Simulation summary

According to ωB97X-D3(BJ), gaseous MgClI⁺ (doublet, cation of: chloroiodomagnesium) has a Hirshfeld charge on the Mg atom of 0.81 e, a Hirshfeld charge on the Cl atom of -0.27 e, a Hirshfeld charge on the I atom of 0.46 e, a Hirshfeld spin population on the Mg atom of 0.03, a Hirshfeld spin population on the Cl atom of 0.00 and a Hirshfeld spin population on the I atom of 0.97.
According to ωB97X-D3(BJ), gaseous MgCl(NHMe) (name: chloro(methylamido)magnesium) has a Hirshfeld charge on the Mg atom of 0.71 e, a Hirshfeld charge on the Cl atom of -0.37 e and a Hirshfeld charge on the methylamido ligand of -0.34 e.
At the ωB97X-D3(BJ) level, gaseous Mg(vinyl)Cl⁺ (doublet, cation of: chloro(vinyl)magnesium) shows a Hirshfeld charge on the Mg atom of 0.86 e, a Hirshfeld charge on the vinyl ligand of 0.42 e, a Hirshfeld charge on the Cl atom of -0.28 e, a Hirshfeld spin population on the Mg atom of 0.08, a Hirshfeld spin population on the vinyl ligand of 0.92 and a Hirshfeld spin population on the Cl atom of 0.01.
According to ωB97X-D3(BJ), gaseous Mg(iPr-amd)2⁺ (doublet, cation of: bis(N,N'-diisopropylacetamidinato)magnesium) has a Hirshfeld charge on the Mg atom of 0.55 e, a least positive Hirshfeld charge on one N,N'-diisopropylacetamidinato ligand of -0.14 e, a most positive Hirshfeld charge on one N,N'-diisopropylacetamidinato ligand of 0.59 e, a Hirshfeld spin population on the Mg atom of 0.01, a lowest Hirshfeld spin population on one N,N'-diisopropylacetamidinato ligand of 0.00 and a highest Hirshfeld spin population on one N,N'-diisopropylacetamidinato ligand of 0.98.
At the ωB97X-D3(BJ) level, gaseous Mg(OMe) (name: methoxomagnesium) shows a Hirshfeld charge on the Mg atom of 0.42 e, a Hirshfeld charge on the methoxo ligand of -0.42 e, a Hirshfeld spin population on the Mg atom of 0.97 and a Hirshfeld spin population on the methoxo ligand of 0.03.
According to ωB97X-D3(BJ), gaseous Mg(OH) (name: hydroxomagnesium) has a Hirshfeld charge on the Mg atom of 0.40 e, a Hirshfeld charge on the hydroxo ligand of -0.40 e, a Hirshfeld spin population on the Mg atom of 0.97 and a Hirshfeld spin population on the hydroxo ligand of 0.03.
According to ωB97X-D3(BJ), gaseous MgBr2⁺ (doublet, cation of: magnesium dibromide) has a Hirshfeld charge on the Mg atom of 0.95 e, a Hirshfeld charge on each Br atom of 0.02 e, a Hirshfeld spin population on the Mg atom of 0.00 and a Hirshfeld spin population on each Br atom of 0.50.
At the ωB97X-D3(BJ) level, gaseous Mg(OH)⁻ (singlet, anion of: hydroxomagnesium) shows a Hirshfeld charge on the Mg atom of -0.49 e and a Hirshfeld charge on the hydroxo ligand of -0.51 e.
According to ωB97X-D3(BJ), gaseous Mg(SH)⁺ (singlet, cation of: (sulfanyl)magnesium) has a Hirshfeld charge on the Mg atom of 1.09 e and a Hirshfeld charge on the sulfanyl ligand of -0.09 e.
According to ωB97X-D3(BJ), gaseous MgCpH (name: (cyclopentadienyl)hydridomagnesium) has a Hirshfeld charge on the Mg atom of 0.49 e, a Hirshfeld charge on the cyclopentadienyl ligand of -0.24 e and a Hirshfeld charge on the lone H on the central Mg of -0.25 e.
At the ωB97X-D3(BJ) level, gaseous MgH(NEtMe) (name: (ethylmethylamido)hydridomagnesium) shows a Hirshfeld charge on the Mg atom of 0.55 e, a Hirshfeld charge on the lone H on the central Mg of -0.25 e and a Hirshfeld charge on the ethylmethylamido ligand of -0.29 e.
At the ωB97X-D3(BJ) level, gaseous MgI(NH2)⁺ (doublet, cation of: amidoiodomagnesium) shows a Hirshfeld charge on the Mg atom of 0.79 e, a Hirshfeld charge on the I atom of -0.14 e, a Hirshfeld charge on the amido ligand of 0.35 e, a Hirshfeld spin population on the Mg atom of 0.04, a Hirshfeld spin population on the I atom of 0.00 and a Hirshfeld spin population on the amido ligand of 0.96.